{"formula": "pair of bare Mo(110) and, as its reference, amorphous TiO₂ with 4.1 OH/nm²", "case": "initial uptake of MoOCl4 with no inhibitor, partial pressure of the precursor: 10 Pa", "xc": "transition-state theory on r2SCAN+rVV10 (no better than guessing on published processes)", "remark": "this method missed its lab check on sticking probabilities; first steps on ideal surfaces, not a film's selectivity; one patch of a glass that a learned potential made; this approach missed its lab check on selectivity; uptake on Mo(110) may be too high", "log10 of the uptake rate on Mo(110) over that on TiO2 (250 °C)": 0.0, "log10 of the uptake rate on Mo(110) over that on TiO2 (400 °C)": 0.3, "log10 of the uptake rate on Mo(110) over that on TiO2 (550 °C)": 0.9}